vacuum-separated HfO2 (110) slab containing 4 cation layers and constructed from the monoclinic structure (space group P21/c), adsorbate-free by r2SCAN+rVV10 (remark: not checked against measurements) => average bond length d_avg of surface O coordinated to 2 metal atoms 1.98 angstrom, mean Bader charge qB of μ_2-O at the surface -1.24 e, average bond length d_avg of surface O coordinated to 3 metal atoms 2.10 angstrom, mean Bader charge qB of μ_3-O at the surface -1.31 e